{"formula": "TiSe2", "case": "sheet", "xc": "GGA-PBE", "density of states within about 0.2 eV of the Fermi energy [states/eV per atom]": 0.273, "mean 2D Young's modulus [N/m]": 57.64}
{"formula": "Ba2AgAuAs2", "sg": "No. 187", "xc": "DFT-LDA", "remark": "doubtful", "density of states within about 0.2 eV of the Fermi energy [states/eV per atom]": 0.051}
{"formula": "ordered Sn0.6Ge0.3Si0.1", "sg": "No. 160", "case": "ε_biax = -0.8% in the (0001) plane", "xc": "PBE+SOC", "density of states within about 0.2 eV of the Fermi energy [states/eV per atom]": 0.129}
{"formula": "PdNi", "sg": "P-3m1", "case": "-1% biaxial strain in the (0001) plane", "xc": "GGA-PBE", "density of states within about 0.2 eV of the Fermi energy [states/eV per atom]": 1.913, "Fermi velocity averaged over the Fermi surface [10⁵ m/s]": 2.170, "spin polarisation in the vicinity of the Fermi level [%]": -73.26, "largest on-site spin moment [Bohr magnetons]": 0.816}
{"formula": "RuSi2", "sg": "No. 225", "case": "at the lattice parameters of NiSi2", "xc": "GGA-PBE", "density of states within about 0.2 eV of the Fermi energy [states/eV per atom]": 0.611, "Fermi velocity averaged over the Fermi surface [10⁵ m/s]": 6.460}
{"formula": "MgAl", "sg": "No. 187", "xc": "WC", "remark": "doubtful: the k-mesh, or the interpolation on it, may be too coarse", "density of states within about 0.2 eV of the Fermi energy [states/eV per atom]": 0.463, "Fermi velocity averaged over the Fermi surface [10⁵ m/s]": 11.23}
{"formula": "BaY2Zr", "sg": "No. 187", "xc": "GGA-PBEsol", "density of states within about 0.2 eV of the Fermi energy [states/eV per atom]": 1.354}
{"formula": "TaNiSi2", "sg": "No. 139", "xc": "SCAN", "density of states within about 0.2 eV of the Fermi energy [states/eV per atom]": 0.688, "Fermi velocity averaged over the Fermi surface [10⁵ m/s]": 3.233}
{"formula": "Pb3GeSn2", "sg": "No. 156", "xc": "SCAN", "density of states within about 0.2 eV of the Fermi energy [states/eV per atom]": 0.202}
{"formula": "Ta2PAsS6", "sg": "No. 8", "xc": "PBE+D3(BJ)", "density of states within about 0.2 eV of the Fermi energy [states/eV per atom]": 0.510}
{"formula": "1T-titanium ditelluride", "xc": "MS2", "density of states within about 0.2 eV of the Fermi energy [states/eV per atom]": 0.414, "Fermi velocity averaged over the Fermi surface [10⁵ m/s]": 4.899}
{"formula": "Pt6PbSb", "sg": "P4/mmm", "case": "-1.5% uniaxial strain along [110]", "xc": "RPBE", "remark": "doubtful", "density of states within about 0.2 eV of the Fermi energy [states/eV per atom]": 0.555}